Computed values

Within PBEsol molecular dynamics, one impact of a neutral 25 eV H atom on ML MoS2 (incident along the normal, on a line that passes 1.44 Å from S at the top and 1.89 Å from S at the top, slab at 0 K) (remark: not checked against measurements; one trajectory, not a mean) is found to have a kinetic energy of the transmitted H of 25.01 eV and a share of its energy that the transmitted H keeps of 100 %. One impact of a neutral 5 eV H atom on bare Si(100)-p(2×2) surface with asymmetric dimers (incident along the normal, on a line that passes 1.79 Å from Si at the top and 0.84 Å from Si 1.4 Å below the top, slab at 0 K) was studied in r2SCAN molecular dynamics (remark: not checked against measurements; the total energy wasn't well conserved; the slab is thin for this impact; one trajectory, not a mean), where its kinetic energy of the transmitted H equals 2.36 eV and its share of its energy that the transmitted H keeps equals 47.3 %.